Relaxed structures from a DFT study of C substituting for Si at the coincidence interface of Si-terminated NiSi2(111) with N-terminated TiN(111)

They can include metastable forms and reference structures, such as a clean host or a free molecule. Learned potentials proposed many of the starting structures, and made any amorphous part.

A slab (CN48Ni36Si71Ti36), relaxed in r2SCAN with the first 45 atoms held:
192
Lattice="9.52 3.2978 0 -7.616 6.5957 0 0 0 37.05" pbc="T T F"
Ti 0.306 1.656 12.431
Ti 2.287 3.661 12.417
Ti -0.454 4.377 12.404
Ti -3.348 4.911 12.533
Ti 3.202 8.759 12.548
Ti -2.504 2.222 12.554
Ti 5.094 3.204 12.62
Ti 4.212 5.913 12.556
Ti 1.45 6.527 12.563
Ti -1.447 7.036 12.591
Ti -4.405 7.54 12.559
Ti 0.417 9.352 12.62
N 1.895 2.041 13.598
N -0.888 2.814 13.59
N 1.159 4.834 13.589
N 6.697 3.858 13.659
N -1.688 5.34 13.724
N 0.177 7.631 13.656
N -2.803 8.081 13.655
N 0.099 0.089 13.759
N -3.789 3.319 13.809
N 3.753 4.257 13.755
N -4.71 5.871 13.808
N 3.059 7.093 13.819
Si -4.98 4.329 14.694
Si 1.004 1.163 14.906
Si -1.187 4.036 14.895
Si 2.369 4.491 14.895
Si 6.536 4.207 15.338
Si 0.58 7.601 15.334
Si -3.011 7.752 15.336
Ni -3.132 3.182 15.876
Ni -4.908 6.486 15.88
Ni 2.627 6.594 15.879
Ni 0.74 3.223 16.095
Ni 8.427 3.162 16.114
Ni 4.562 3.312 16.117
Ni -1.251 6.493 16.138
Si -1.142 2.089 16.631
Si 2.664 2.154 16.641
Si 0.696 5.419 16.644
Si -3.08 5.336 16.718
Si 4.481 5.473 16.72
Si -1.163 8.72 16.693
Si 2.723 8.744 16.725
N 1.996 2.124 6.501
N -0.874 2.677 6.5
N -3.728 3.229 6.519
N 6.744 3.774 6.528
N 3.9 4.328 6.516
N 1.041 4.886 6.5
N -1.82 5.434 6.512
N -4.672 5.974 6.518
N 2.943 7.082 6.52
N 0.085 7.636 6.526
N -2.762 8.175 6.526
N 1.985 9.821 6.516
Ti -1.184 1.028 7.331
Ti 3.578 2.681 7.33
Ti 0.72 3.23 7.297
Ti -2.134 3.782 7.318
Ti -4.992 4.329 7.335
Ti 5.485 4.878 7.342
Ti 2.626 5.426 7.322
Ti -0.233 5.98 7.326
Ti -3.09 6.533 7.337
Ti -5.947 7.078 7.322
Ti 1.67 8.173 7.342
Ti -1.184 8.726 7.362
N 0.393 1.575 8.839
N 2.318 3.772 8.839
N -0.547 4.34 8.835
N 5.161 3.218 8.886
N -3.403 4.881 8.879
N -6.265 5.43 8.883
N 7.048 5.429 8.867
N 4.211 5.973 8.883
N 1.366 6.543 8.866
N -1.489 7.083 8.881
N -4.349 7.61 8.865
N 0.394 9.285 8.886
Ti 1.992 2.112 9.978
Ti -0.881 2.685 9.973
Ti 3.898 4.327 10.013
Ti 1.054 4.89 9.973
Ti -1.818 5.434 9.998
Ti -4.673 5.966 10.036
Ti -7.534 6.525 10.014
Ti 5.786 6.53 10.035
Ti 2.951 7.086 10.043
Ti 6.732 3.783 10.066
Ti 0.102 7.642 10.061
Ti -2.767 8.159 10.06
N 0.719 3.228 11.178
N -2.138 3.797 11.239
N 2.64 5.42 11.249
N -5.958 7.066 11.249
N 3.586 2.629 11.268
N -4.992 4.328 11.297
N 8.289 4.347 11.269
N 5.463 4.866 11.301
N -0.192 6.013 11.258
N -3.068 6.52 11.29
N 1.669 8.198 11.3
N -1.183 8.73 11.346
Si -3.103 3.209 18.185
Si -4.943 6.488 18.191
Si 2.65 6.561 18.189
Si 0.743 3.218 18.308
Si 8.41 3.228 18.323
Si 4.516 3.269 18.324
Si -1.188 6.473 18.339
Ni -1.2 2.139 19.038
Ni 2.654 2.073 19.04
Ni 0.773 5.445 19.034
Ni -1.166 8.726 19.025
Ni -3.089 5.377 19.09
Ni 4.524 5.464 19.081
Ni 2.681 8.725 19.1
Si 0.729 1.038 19.813
Si -1.149 4.325 19.803
Si 2.642 4.304 19.785
Si 6.433 4.336 19.801
Si -3.062 7.595 19.811
Si 0.748 7.628 19.805
Si -4.976 4.326 19.864
Si -1.173 2.131 21.374
Si 2.65 2.1 21.376
Si -3.082 5.403 21.4
Si 0.749 5.416 21.363
Si 4.55 5.446 21.387
Si -1.168 8.722 21.371
Si 2.643 8.722 21.407
Ni -1.148 4.328 22.13
Ni 2.657 4.299 22.1
Ni 6.448 4.335 22.125
Ni -3.056 7.604 22.137
Ni 0.718 7.607 22.131
Ni 0.726 1.039 22.152
Ni -4.983 4.331 22.192
Si -3.05 3.229 22.924
Si 0.739 3.229 22.935
Si 4.576 3.219 22.91
Si 8.343 3.226 22.904
Si -4.991 6.547 22.946
Si 2.629 6.502 22.894
Si -1.173 6.489 22.969
Si 2.677 4.311 24.446
Si -4.988 4.351 24.499
Si 6.539 4.369 24.536
Si -3.067 7.616 24.483
Si 0.696 7.571 24.473
Si 0.652 1.085 24.587
Si -1.15 4.253 24.564
Ni 8.338 3.124 25.16
Ni 4.593 3.223 25.185
Ni -3.102 3.27 25.184
Ni 0.82 3.29 25.213
Ni 2.612 6.494 25.174
Ni -4.978 6.562 25.231
Ni -1.211 6.492 25.284
Si 4.55 5.433 25.925
Si 2.641 8.7 25.938
Si 2.677 2.152 26.005
Si -1.166 8.708 26.038
Si -3.125 5.411 26.103
Si 0.723 5.427 26.059
Ni -1.109 2.079 26.386
Si -2.922 3.144 27.511
Si 8.367 3.249 27.484
Si 4.551 3.256 27.54
Si 0.662 3.159 27.575
Si 2.601 6.453 27.552
Si -5.01 6.569 27.652
Si -1.203 6.566 27.674
Ni 4.601 5.494 28.125
Ni 2.677 8.586 28.153
Ni 2.704 2.204 28.254
Ni 0.684 5.4 28.348
Ni -1.166 8.81 28.331
Ni -3.084 5.365 28.396
Ni 0.505 1.093 28.588
Si -1.176 4.235 29.043
Si -3.078 7.633 29.047
Si 2.687 4.388 29.103
Si 0.73 7.661 29.082
Si 4.515 7.618 29.292
Si 6.167 4.297 29.365
Si -1.218 1.952 29.839
C -0.002 0.723 30.335
Si 4.361 5.41 30.529
Si 2.419 8.896 30.497

A slab (CN48Ni36Si71Ti36), relaxed in r2SCAN with the first 45 atoms held:
192
Lattice="9.52 3.2978 0 -7.616 6.5957 0 0 0 37.05" pbc="T T F"
Ti 0.306 1.656 12.431
Ti 2.287 3.661 12.417
Ti -0.454 4.377 12.404
Ti -3.348 4.911 12.533
Ti 3.202 8.759 12.548
Ti -2.504 2.222 12.554
Ti 5.094 3.204 12.62
Ti 4.212 5.913 12.556
Ti 1.45 6.527 12.563
Ti -1.447 7.036 12.591
Ti -4.405 7.54 12.559
Ti 0.417 9.352 12.62
N 1.895 2.041 13.598
N -0.888 2.814 13.59
N 1.159 4.834 13.589
N 6.697 3.858 13.659
N -1.688 5.34 13.724
N 0.177 7.631 13.656
N -2.803 8.081 13.655
N 0.099 0.089 13.759
N -3.789 3.319 13.809
N 3.753 4.257 13.755
N -4.71 5.871 13.808
N 3.059 7.093 13.819
Si -4.98 4.329 14.694
Si 1.004 1.163 14.906
Si -1.187 4.036 14.895
Si 2.369 4.491 14.895
Si 6.536 4.207 15.338
Si 0.58 7.601 15.334
Si -3.011 7.752 15.336
Ni -3.132 3.182 15.876
Ni -4.908 6.486 15.88
Ni 2.627 6.594 15.879
Ni 0.74 3.223 16.095
Ni 8.427 3.162 16.114
Ni 4.562 3.312 16.117
Ni -1.251 6.493 16.138
Si -1.142 2.089 16.631
Si 2.664 2.154 16.641
Si 0.696 5.419 16.644
Si -3.08 5.336 16.718
Si 4.481 5.473 16.72
Si -1.163 8.72 16.693
Si 2.723 8.744 16.725
N 1.996 2.124 6.501
N -0.874 2.677 6.5
N -3.728 3.228 6.519
N 6.744 3.774 6.528
N 3.9 4.327 6.516
N 1.041 4.886 6.5
N -1.82 5.434 6.512
N -4.672 5.974 6.518
N 2.944 7.082 6.52
N 0.085 7.636 6.527
N -2.762 8.175 6.526
N 1.986 9.821 6.516
Ti -1.184 1.028 7.331
Ti 3.579 2.681 7.33
Ti 0.72 3.23 7.297
Ti -2.134 3.782 7.318
Ti -4.991 4.329 7.335
Ti 5.485 4.878 7.342
Ti 2.626 5.426 7.323
Ti -0.233 5.98 7.326
Ti -3.09 6.533 7.337
Ti -5.947 7.077 7.322
Ti 1.67 8.173 7.342
Ti -1.183 8.726 7.362
N 0.393 1.575 8.839
N 2.318 3.772 8.839
N -0.547 4.34 8.835
N 5.162 3.218 8.886
N -3.403 4.881 8.879
N -6.265 5.429 8.883
N 7.048 5.429 8.867
N 4.211 5.973 8.883
N 1.366 6.543 8.866
N -1.489 7.083 8.881
N -4.349 7.61 8.866
N 0.394 9.285 8.886
Ti 1.992 2.112 9.978
Ti -0.881 2.685 9.973
Ti 3.898 4.327 10.014
Ti 1.054 4.89 9.973
Ti -1.818 5.434 9.998
Ti -4.673 5.966 10.036
Ti -7.534 6.525 10.014
Ti 5.786 6.53 10.035
Ti 2.951 7.086 10.043
Ti 6.732 3.783 10.066
Ti 0.102 7.642 10.062
Ti -2.767 8.16 10.06
N 0.719 3.228 11.178
N -2.138 3.797 11.239
N 2.64 5.42 11.249
N -5.958 7.066 11.249
N 3.586 2.629 11.268
N -4.992 4.328 11.297
N 8.289 4.347 11.269
N 5.463 4.866 11.301
N -0.192 6.013 11.259
N -3.068 6.52 11.29
N 1.669 8.198 11.3
N -1.183 8.73 11.346
Si -3.104 3.207 18.185
Si -4.943 6.488 18.19
Si 2.653 6.56 18.191
Si 0.743 3.218 18.309
Si 8.41 3.225 18.323
Si 4.517 3.268 18.325
Si -1.188 6.472 18.339
Ni -1.201 2.136 19.033
Ni 2.654 2.074 19.037
Ni 0.774 5.446 19.033
Ni -1.168 8.723 19.024
Ni -3.091 5.374 19.086
Ni 4.526 5.461 19.087
Ni 2.684 8.724 19.099
Si 0.729 1.037 19.81
Si -1.149 4.323 19.797
Si 2.641 4.304 19.788
Si 6.437 4.331 19.806
Si -3.064 7.593 19.808
Si 0.749 7.63 19.805
Si -4.975 4.323 19.868
Si -1.173 2.13 21.371
Si 2.648 2.1 21.372
Si -3.085 5.4 21.396
Si 0.751 5.419 21.361
Si 4.554 5.441 21.394
Si -1.169 8.72 21.371
Si 2.645 8.722 21.406
Ni 0.724 1.04 22.145
Ni -1.146 4.329 22.119
Ni 2.653 4.299 22.104
Ni 6.458 4.326 22.135
Ni -3.062 7.6 22.134
Ni 0.719 7.613 22.131
Ni -4.983 4.327 22.198
Si -3.043 3.224 22.925
Si 0.733 3.227 22.939
Si 4.574 3.217 22.902
Si 8.354 3.226 22.929
Si -5 6.545 22.948
Si 2.626 6.503 22.896
Si -1.173 6.491 22.953
Si 2.669 4.307 24.446
Si -4.989 4.348 24.502
Si -1.152 4.263 24.539
Si 6.546 4.356 24.54
Si -3.077 7.613 24.473
Si 0.704 7.575 24.469
Si 0.652 1.085 24.585
Ni 8.36 3.121 25.198
Ni 4.589 3.214 25.177
Ni -3.088 3.264 25.191
Ni 0.797 3.288 25.224
Ni 2.616 6.496 25.176
Ni -4.992 6.564 25.238
Ni -1.208 6.494 25.263
Si 4.549 5.421 25.915
Si 2.663 2.166 26.015
Si 0.715 5.436 26.047
Si -1.17 8.709 26.028
Si 2.661 8.685 26.006
Si -3.126 5.432 26.072
Ni -1.12 2.065 26.555
Si -3.052 3.222 27.493
Si 4.554 3.236 27.529
Si 8.353 3.172 27.505
Si 2.586 6.464 27.539
Si 0.695 3.212 27.593
Si -5.029 6.61 27.626
Si -1.249 6.56 27.625
Ni 4.538 5.445 28.115
Ni 2.692 2.227 28.266
Ni 0.656 5.417 28.34
Ni 2.696 8.584 28.261
Ni -1.174 8.761 28.334
Ni -3.149 5.425 28.369
Ni 0.472 1.1 28.584
Si -1.389 2.14 28.99
Si 2.654 4.393 29.105
Si 0.697 7.626 29.116
Si -3.115 7.674 29.064
Si -1.236 4.487 29.163
Si 4.576 7.491 29.227
Si 6.124 4.229 29.378
C -7.131 6.489 29.835
Si 4.373 5.373 30.546
Si 2.395 8.248 30.762

A slab (CN48Ni36Si71Ti36), relaxed in r2SCAN with the first 45 atoms held:
192
Lattice="9.52 3.2978 0 -7.616 6.5957 0 0 0 37.05" pbc="T T F"
Ti 0.306 1.656 12.431
Ti 2.287 3.661 12.417
Ti -0.454 4.377 12.404
Ti -3.348 4.911 12.533
Ti 3.202 8.759 12.548
Ti -2.504 2.222 12.554
Ti 5.094 3.204 12.62
Ti 4.212 5.913 12.556
Ti 1.45 6.527 12.563
Ti -1.447 7.036 12.591
Ti -4.405 7.54 12.559
Ti 0.417 9.352 12.62
N 1.895 2.041 13.598
N -0.888 2.814 13.59
N 1.159 4.834 13.589
N 6.697 3.858 13.659
N -1.688 5.34 13.724
N 0.177 7.631 13.656
N -2.803 8.081 13.655
N 0.099 0.089 13.759
N -3.789 3.319 13.809
N 3.753 4.257 13.755
N -4.71 5.871 13.808
N 3.059 7.093 13.819
Si -4.98 4.329 14.694
Si 1.004 1.163 14.906
Si -1.187 4.036 14.895
Si 2.369 4.491 14.895
Si 6.536 4.207 15.338
Si 0.58 7.601 15.334
Si -3.011 7.752 15.336
Ni -3.132 3.182 15.876
Ni -4.908 6.486 15.88
Ni 2.627 6.594 15.879
Ni 0.74 3.223 16.095
Ni 8.427 3.162 16.114
Ni 4.562 3.312 16.117
Ni -1.251 6.493 16.138
Si -1.142 2.089 16.631
Si 2.664 2.154 16.641
Si 0.696 5.419 16.644
Si -3.08 5.336 16.718
Si 4.481 5.473 16.72
Si -1.163 8.72 16.693
Si 2.723 8.744 16.725
N 1.996 2.125 6.501
N -0.874 2.678 6.5
N -3.728 3.229 6.518
N 6.744 3.775 6.528
N 3.9 4.328 6.516
N 1.041 4.887 6.5
N -1.819 5.435 6.511
N -4.672 5.974 6.518
N 2.944 7.083 6.52
N 0.085 7.636 6.526
N -2.762 8.176 6.526
N 1.986 9.822 6.516
Ti -1.184 1.029 7.33
Ti 3.579 2.682 7.33
Ti 0.721 3.231 7.297
Ti -2.134 3.782 7.318
Ti -4.991 4.33 7.335
Ti 5.485 4.878 7.342
Ti 2.627 5.427 7.322
Ti -0.233 5.981 7.326
Ti -3.09 6.533 7.337
Ti -5.946 7.078 7.322
Ti 1.67 8.173 7.342
Ti -1.183 8.727 7.362
N 0.393 1.575 8.838
N 2.318 3.772 8.839
N -0.547 4.34 8.835
N 5.162 3.219 8.886
N -3.403 4.881 8.879
N -6.265 5.43 8.883
N 7.048 5.429 8.867
N 4.211 5.974 8.883
N 1.366 6.543 8.866
N -1.489 7.083 8.881
N -4.349 7.611 8.865
N 0.394 9.285 8.886
Ti 1.992 2.112 9.978
Ti -0.881 2.685 9.973
Ti 3.898 4.327 10.013
Ti 1.054 4.89 9.973
Ti -1.818 5.434 9.998
Ti -4.673 5.966 10.036
Ti -7.534 6.525 10.014
Ti 5.785 6.53 10.034
Ti 2.951 7.086 10.043
Ti 6.732 3.783 10.066
Ti 0.102 7.642 10.062
Ti -2.766 8.16 10.06
N 0.719 3.228 11.178
N -2.138 3.797 11.239
N 2.64 5.42 11.249
N -5.958 7.066 11.249
N 3.586 2.629 11.268
N -4.992 4.329 11.297
N 8.289 4.347 11.269
N 5.463 4.866 11.301
N -0.192 6.013 11.259
N -3.068 6.52 11.29
N 1.669 8.198 11.301
N -1.183 8.73 11.346
Si -3.102 3.206 18.186
Si -4.943 6.489 18.187
Si 2.654 6.559 18.19
Si 0.745 3.217 18.308
Si 8.409 3.223 18.323
Si 4.515 3.271 18.327
Si -1.189 6.47 18.338
Ni -1.196 2.134 19.033
Ni 2.651 2.073 19.043
Ni 0.775 5.446 19.029
Ni -1.173 8.719 19.023
Ni -3.093 5.375 19.086
Ni 4.527 5.466 19.095
Ni 2.687 8.724 19.095
Si 0.73 1.032 19.818
Si -1.15 4.323 19.789
Si 2.641 4.304 19.787
Si 6.439 4.329 19.8
Si -3.068 7.591 19.815
Si 0.752 7.631 19.796
Si -4.975 4.329 19.878
Si -1.167 2.126 21.37
Si 2.646 2.098 21.378
Si -3.086 5.403 21.394
Si 0.755 5.421 21.355
Si 4.558 5.447 21.402
Si -1.17 8.717 21.369
Si 2.65 8.723 21.402
Ni -1.146 4.332 22.104
Ni 2.655 4.302 22.103
Ni 6.466 4.322 22.125
Ni -3.068 7.598 22.149
Ni 0.727 7.617 22.115
Ni 0.723 1.028 22.165
Ni -4.98 4.341 22.221
Si -3.039 3.219 22.907
Si 0.732 3.224 22.92
Si 4.578 3.223 22.893
Si 8.349 3.215 22.945
Si -1.165 6.497 22.934
Si 2.624 6.507 22.895
Si -5.001 6.552 22.982
Si 2.666 4.304 24.44
Si -1.153 4.264 24.506
Si -4.992 4.364 24.528
Si 6.55 4.356 24.532
Si -3.075 7.612 24.49
Si 0.715 7.579 24.452
Si 0.636 1.067 24.611
Ni 8.336 3.102 25.228
Ni 4.597 3.22 25.163
Ni -3.086 3.26 25.163
Ni 0.782 3.278 25.196
Ni -1.182 6.498 25.231
Ni 2.617 6.494 25.178
Ni -4.992 6.575 25.312
Si 4.563 5.421 25.889
Si 2.659 2.198 25.992
Si -3.078 5.405 26.012
Si 0.725 5.421 26.025
Si 2.625 8.675 26.025
Si -1.186 8.695 26.055
Ni -1.128 2.026 26.489
Si -2.964 3.173 27.483
Si 0.631 3.166 27.54
Si 4.547 3.274 27.507
Si 2.598 6.46 27.539
Si 8.371 3.19 27.588
Si -1.188 6.525 27.572
Si -5.041 6.447 27.71
Ni 4.586 5.482 28.08
Ni 2.673 2.317 28.253
Ni -3.063 5.376 28.278
Ni 0.684 5.355 28.311
Ni 2.579 8.55 28.309
Ni -1.265 8.727 28.381
Ni 0.633 1.075 28.66
Si -1.304 2.067 28.96
Si 0.65 7.559 29.03
Si -1.207 4.427 29.14
Si 2.706 4.464 29.077
Si -3.163 7.528 29.176
Si 4.597 7.523 29.23
Si 6.14 4.26 29.324
C 2.544 0.925 29.498
Si -6.094 6.197 30.353
Si 4.406 5.408 30.525

A slab (CN48Ni36Si71Ti36), relaxed in r2SCAN with the first 45 atoms held:
192
Lattice="9.52 3.2978 0 -7.616 6.5957 0 0 0 37.05" pbc="T T F"
Ti 0.306 1.656 12.431
Ti 2.287 3.661 12.417
Ti -0.454 4.377 12.404
Ti -3.348 4.911 12.533
Ti 3.202 8.759 12.548
Ti -2.504 2.222 12.554
Ti 5.094 3.204 12.62
Ti 4.212 5.913 12.556
Ti 1.45 6.527 12.563
Ti -1.447 7.036 12.591
Ti -4.405 7.54 12.559
Ti 0.417 9.352 12.62
N 1.895 2.041 13.598
N -0.888 2.814 13.59
N 1.159 4.834 13.589
N 6.697 3.858 13.659
N -1.688 5.34 13.724
N 0.177 7.631 13.656
N -2.803 8.081 13.655
N 0.099 0.089 13.759
N -3.789 3.319 13.809
N 3.753 4.257 13.755
N -4.71 5.871 13.808
N 3.059 7.093 13.819
Si -4.98 4.329 14.694
Si 1.004 1.163 14.906
Si -1.187 4.036 14.895
Si 2.369 4.491 14.895
Si 6.536 4.207 15.338
Si 0.58 7.601 15.334
Si -3.011 7.752 15.336
Ni -3.132 3.182 15.876
Ni -4.908 6.486 15.88
Ni 2.627 6.594 15.879
Ni 0.74 3.223 16.095
Ni 8.427 3.162 16.114
Ni 4.562 3.312 16.117
Ni -1.251 6.493 16.138
Si -1.142 2.089 16.631
Si 2.664 2.154 16.641
Si 0.696 5.419 16.644
Si -3.08 5.336 16.718
Si 4.481 5.473 16.72
Si -1.163 8.72 16.693
Si 2.723 8.744 16.725
N 1.996 2.124 6.501
N -0.874 2.677 6.5
N -3.728 3.228 6.519
N 6.744 3.774 6.528
N 3.9 4.327 6.516
N 1.041 4.886 6.5
N -1.82 5.434 6.512
N -4.672 5.973 6.518
N 2.944 7.082 6.52
N 0.085 7.636 6.527
N -2.762 8.175 6.526
N 1.986 9.821 6.516
Ti -1.184 1.028 7.331
Ti 3.579 2.681 7.33
Ti 0.721 3.23 7.297
Ti -2.134 3.782 7.318
Ti -4.991 4.329 7.335
Ti 5.485 4.878 7.342
Ti 2.627 5.426 7.323
Ti -0.233 5.98 7.326
Ti -3.09 6.532 7.337
Ti -5.946 7.077 7.322
Ti 1.67 8.173 7.342
Ti -1.183 8.726 7.362
N 0.393 1.575 8.839
N 2.318 3.772 8.839
N -0.547 4.34 8.835
N 5.162 3.218 8.886
N -3.403 4.881 8.879
N -6.265 5.429 8.883
N 7.048 5.429 8.867
N 4.211 5.973 8.883
N 1.366 6.542 8.866
N -1.489 7.082 8.881
N -4.349 7.61 8.866
N 0.394 9.284 8.886
Ti 1.992 2.111 9.978
Ti -0.881 2.685 9.974
Ti 3.898 4.326 10.013
Ti 1.054 4.89 9.973
Ti -1.818 5.433 9.998
Ti -4.673 5.966 10.036
Ti -7.534 6.525 10.014
Ti 5.786 6.53 10.035
Ti 2.951 7.086 10.043
Ti 6.732 3.783 10.067
Ti 0.102 7.641 10.062
Ti -2.766 8.159 10.06
N 0.719 3.228 11.178
N -2.138 3.797 11.239
N 2.64 5.419 11.249
N -5.958 7.066 11.249
N 3.586 2.629 11.268
N -4.992 4.328 11.297
N 8.29 4.347 11.269
N 5.463 4.866 11.302
N -0.192 6.013 11.259
N -3.068 6.52 11.29
N 1.669 8.198 11.301
N -1.183 8.73 11.346
Si -3.099 3.207 18.184
Si -4.943 6.482 18.19
Si 2.654 6.553 18.19
Si 0.741 3.208 18.311
Si 8.409 3.22 18.323
Si 4.519 3.264 18.325
Si -1.185 6.466 18.34
Ni -1.206 2.128 19.041
Ni 2.656 2.066 19.04
Ni 0.776 5.436 19.034
Ni -1.167 8.718 19.024
Ni -3.09 5.373 19.09
Ni 4.534 5.461 19.081
Ni 2.682 8.715 19.092
Si 0.728 1.027 19.805
Si -1.151 4.318 19.796
Si 2.651 4.3 19.778
Si 6.432 4.322 19.816
Si -3.06 7.59 19.817
Si 0.748 7.622 19.802
Si -4.976 4.321 19.864
Si -1.183 2.114 21.377
Si 2.657 2.089 21.374
Si -3.083 5.396 21.4
Si 0.755 5.408 21.36
Si 4.562 5.441 21.387
Si -1.166 8.711 21.375
Si 2.644 8.713 21.4
Ni 0.721 1.024 22.139
Ni -1.149 4.318 22.118
Ni 2.676 4.294 22.085
Ni -3.05 7.596 22.148
Ni 0.723 7.6 22.128
Ni -4.986 4.328 22.195
Ni 6.444 4.311 22.157
Si -3.053 3.219 22.918
Si 0.751 3.223 22.882
Si 4.572 3.202 22.946
Si 8.346 3.211 22.928
Si -4.994 6.543 22.943
Si 2.63 6.493 22.893
Si -1.165 6.476 22.965
Si 2.706 4.302 24.421
Si -1.158 4.221 24.547
Si -5.003 4.349 24.503
Si -3.052 7.594 24.49
Si 0.704 7.576 24.468
Si 0.642 1.07 24.568
Si 6.533 4.358 24.567
Ni 0.839 3.281 25.129
Ni 8.344 3.114 25.2
Ni -3.131 3.276 25.178
Ni 2.614 6.479 25.174
Ni -4.985 6.574 25.231
Ni 4.579 3.184 25.253
Ni -1.179 6.465 25.281
Si 4.55 5.417 25.938
Si 2.649 8.694 25.939
Si 2.659 2.122 26.069
Si -3.106 5.408 26.05
Si 0.741 5.428 26.064
Si -1.15 8.689 26.07
Ni -1.109 2.153 26.328
Si 0.784 3.246 27.343
Si -2.965 3.105 27.519
Si 4.478 3.192 27.619
Si 8.297 3.279 27.56
Si -4.999 6.492 27.598
Si 2.582 6.476 27.554
Si -1.205 6.47 27.652
Ni 4.535 5.454 28.132
Ni 2.575 8.687 28.148
C -1.708 1.739 28.258
Ni 2.554 2.104 28.414
Ni -3.137 5.312 28.353
Ni 0.722 5.333 28.403
Ni -1.217 8.664 28.359
Ni -0.213 2.555 29.104
Si -3.135 7.566 29.086
Si 6.29 4.249 29.159
Si 2.755 4.373 29.209
Si 0.761 7.607 29.165
Si -1.276 4.518 29.269
Si 4.487 7.524 29.252
Si 0.966 0.676 29.448
Si 4.584 5.37 30.547
Si 2.625 8.471 30.581
